TiTaNbRu3 (P3m1)
functional: PET-MAD-S 1.6 (machine-learned potential)
formation energy: -0.49 eV/atom

La10MgCd (I4/mmm)
functional: LDA
remark: doubtful: it includes the strain energy of another functional's geometry
formation energy: -0.05 eV/atom